Calculated properties

* BeGa (P-6m2), at 8 GPa: r2SCAN+D3(BJ) electronic density of states near the Fermi level (within about 0.2 eV) 0.301 states/eV per atom
* InCuCo (P3m1): RPBE electronic density of states near the Fermi level (within about 0.2 eV) 0.732 states/eV per atom
* PtCoGeSi (Pmn2₁): DFT (LDA) electronic density of states near the Fermi level (within about 0.2 eV) 0.205 states/eV per atom
* ordered MnCd₀.₅Zn₀.₅ (P4/mmm): revTPSS electronic density of states near the Fermi level (within about 0.2 eV) 0.828 states/eV per atom, average Fermi velocity 3.388 10⁵ m/s, spin polarisation near the Fermi level -53.41 %, maximum site-projected spin moment 3.346 μ_B
* bismuth monotelluride (P6₃/mmc), initial structure: wurtzite: PBE+D3(BJ) (remark: doubtful) electronic density of states near the Fermi level (within about 0.2 eV) 0.827 states/eV per atom
* MoWGe₂Si₂ (Cm), biaxial ε_∥ = +2.4%, (010) plane: DFT-r2SCAN electronic density of states near the Fermi level (within about 0.2 eV) 0.149 states/eV per atom, E(ε) − E(0) 22.15 meV/atom, direction-averaged in-plane stress σ_ip (positive for tension) 9.943 GPa
* Nb₂Zr₂HfN₅ (I4mm): DFT-PBE electronic density of states near the Fermi level (within about 0.2 eV) 0.347 states/eV per atom
* PbSc₂SrO₆ (P4/mmm), at 2 GPa: DFT (LDA) electronic density of states near the Fermi level (within about 0.2 eV) 0.971 states/eV per atom
* AlAg₂Li (P4/mmm): WC electronic density of states near the Fermi level (within about 0.2 eV) 0.254 states/eV per atom, average Fermi velocity 12.14 10⁵ m/s
* Mo₅WNb (Fmm2): AM05 electronic density of states near the Fermi level (within about 0.2 eV) 0.518 states/eV per atom
* Ru₂WZr₃Si₃ (Amm2), biaxial ε_∥ = +3%, (001) plane: SCAN electronic density of states near the Fermi level (within about 0.2 eV) 0.400 states/eV per atom
* bismuth nickelate (R3c), biaxial ε_∥ = +1.6%, (0001) plane: DFT-r2SCAN electronic density of states near the Fermi level (within about 0.2 eV) 0.420 states/eV per atom
* ordered In₀.₁₂₅Al₀.₈₇₅ (P4/mmm): DFT-r2SCAN electronic density of states near the Fermi level (within about 0.2 eV) 0.362 states/eV per atom
* rock-salt tin antimonide, under uniaxial strain of -1% in the [001] direction: DFT-PBEsol electronic density of states near the Fermi level (within about 0.2 eV) 0.441 states/eV per atom, average Fermi velocity 13.63 10⁵ m/s, E(ε) − E(0) 1.335 meV/atom, uniaxial tensile stress (negative in compression) -1.516 GPa
* Mo2Ru2CP3 (P3m1), +0.75% biaxial strain in the (0001) plane: DFT-r2SCAN electronic density of states near the Fermi level (within about 0.2 eV) 0.588 states/eV per atom, E(ε) − E(0) 1.605 meV/atom, direction-averaged in-plane stress σ_ip (positive for tension) 2.713 GPa
* TlLi₃Te₃ (Pm-3m): DFT-PBE electronic density of states near the Fermi level (within about 0.2 eV) 0.434 states/eV per atom, G_VRH 9.74 GPa, polycrystalline Young's modulus (Hill) 26.04 GPa, single-crystal elastic constant C11 51.83 GPa, single-crystal elastic constant C12 13.97 GPa, single-crystal elastic constant C44 6.03 GPa
* Ni₆PtMn (P4/mmm), at the lattice parameters of MnCoNi₆: DFT-PBEsol electronic density of states near the Fermi level (within about 0.2 eV) 1.565 states/eV per atom, spin polarisation near the Fermi level -20.65 %, maximum site-projected spin moment 2.846 μ_B
* Ru₅W₂Ta₃ (P2/m), at 16 GPa: DFT-PBE electronic density of states near the Fermi level (within about 0.2 eV) 0.600 states/eV per atom
* Fe₄NaKAs₄ (Cmmm), FM state: DFT-PBE electronic density of states near the Fermi level (within about 0.2 eV) 0.859 states/eV per atom, spin polarisation near the Fermi level -61.14 %, maximum site-projected spin moment 0.939 μ_B
* Ag5CdGe2 (Pmm2): DFT-r2SCAN electronic density of states near the Fermi level (within about 0.2 eV) 0.250 states/eV per atom
* AlGa₃N₂As₂ (Cmm2), biaxial ε_∥ = -1%, (001) plane: DFT-PBEsol electronic density of states near the Fermi level (within about 0.2 eV) 0.151 states/eV per atom, E(ε) − E(0) 1.337 meV/atom, direction-averaged in-plane stress σ_ip (positive for tension) -1.321 GPa
* PdPt3SiGe3 (Pm): DFT-PBE electronic density of states near the Fermi level (within about 0.2 eV) 0.293 states/eV per atom
* FeCoGe2 (P21): DFT (LDA) (remark: doubtful) electronic density of states near the Fermi level (within about 0.2 eV) 0.556 states/eV per atom, spin polarisation near the Fermi level -57.04 %
* SrMnS3 (P63mc): DFT-PBE (remark: doubtful) electronic density of states near the Fermi level (within about 0.2 eV) 0.183 states/eV per atom, spin polarisation near the Fermi level -32.50 %
* Ir2PtNiSi4 (Pm), -1% biaxial strain in the (100) plane: DFT-r2SCAN electronic density of states near the Fermi level (within about 0.2 eV) 0.228 states/eV per atom, E(ε) − E(0) 3.472 meV/atom, direction-averaged in-plane stress σ_ip (positive for tension) -3.928 GPa
* CdLuGe (P6₃mc): PW91 electronic density of states near the Fermi level (within about 0.2 eV) 0.355 states/eV per atom
* Ni₂Pd₃PtFe₂ (Pmm2): PW91 electronic density of states near the Fermi level (within about 0.2 eV) 0.810 states/eV per atom, spin polarisation near the Fermi level -57.45 %, maximum site-projected spin moment 3.059 μ_B
* Pt₃Ti (Pm-3m), at the lattice parameters of TiCo₃: DFT-PBE (remark: doubtful) electronic density of states near the Fermi level (within about 0.2 eV) 0.383 states/eV per atom
* NiCo₂Si₆ (Immm): DFT-r2SCAN electronic density of states near the Fermi level (within about 0.2 eV) 0.206 states/eV per atom
* LiO₈ (C2/m), biaxial ε_∥ = +2%, (001) plane: DFT (LDA) electronic density of states near the Fermi level (within about 0.2 eV) 0.395 states/eV per atom
* AlPtRhFe (Pmmm): DFT-r2SCAN electronic density of states near the Fermi level (within about 0.2 eV) 0.609 states/eV per atom, average Fermi velocity 3.331 10⁵ m/s, spin polarisation near the Fermi level -72.78 %, maximum site-projected spin moment 3.257 μ_B
* V₂ZrN₃ (I4/mmm): DFT-r2SCAN electronic density of states near the Fermi level (within about 0.2 eV) 0.616 states/eV per atom